Calculations on AuAl (space group P2$_1$3) with PBEsol (remark: doubtful: the cell is unstable against strain in DFT) yield a C11 of 58.80 GPa, a C12 of 148.8 GPa and a C44 of 18.40 GPa.